Calculations on Al1 Zr1 (No. 63) (0.2 at.% excess Al) with RPBE + dilute-defect thermodynamics (remark: the same calculation in r2SCAN missed its lab check on diffusion in compounds) yield an effective activation energy at 300 °C of diffusion by the Al vacancy, formation plus migration (along c) of 3.55 eV, an effective activation energy at 300 °C of diffusion by the Zr vacancy, formation plus migration (along c) of 3.58 eV, an effective activation energy at 300 °C of diffusion by the Al antisite-vacancy pair, formation plus migration (along c) of 3.32 eV, an effective activation energy at 300 °C of diffusion by the Zr antisite-vacancy pair, formation plus migration (along c) of 5.51 eV, an effective activation energy at 300 °C of diffusion by the Al interstitial, formation plus migration (along c) of 3.15 eV and an effective activation energy at 300 °C of diffusion by the Zr interstitial, formation plus migration (along c) of 4.84 eV.
With RPBE + dilute-defect thermodynamics, we obtain for Al3 Os2 (No. 139) (0.2 at.% excess Al) (remark: the same calculation in r2SCAN missed its lab check on diffusion in compounds; uses lower magnetic states in which it wasn't relaxed) an effective activation energy at 300 °C of diffusion by the Al vacancy, formation plus migration (along c) of 4.63 eV.
With PBEsol + dilute-defect thermodynamics, we obtain for Ni2Al3 (P-3m1) (0.2 at.% excess Al) (remark: the same calculation in r2SCAN missed its lab check on diffusion in compounds) an effective activation energy at 300 °C of diffusion by the Al vacancy, formation plus migration (in the basal plane) of 3.74 eV, an effective activation energy at 300 °C of diffusion by the Ni vacancy, formation plus migration (in the basal plane) of 2.80 eV and an effective activation energy at 300 °C of diffusion by the Ni interstitial, formation plus migration (in the basal plane) of 3.33 eV.
With RPBE + dilute-defect thermodynamics, we obtain for Al3 Lu1 (No. 221) (0.2 at.% excess Lu) (remark: the same calculation in r2SCAN missed its lab check on diffusion in compounds) an effective activation energy at 300 °C of diffusion by the Al vacancy, formation plus migration of 1.40 eV, an effective activation energy at 300 °C of diffusion by the Lu antisite-vacancy pair, formation plus migration of 1.44 eV and an effective activation energy at 300 °C of diffusion by the Al interstitial, formation plus migration of 2.22 eV.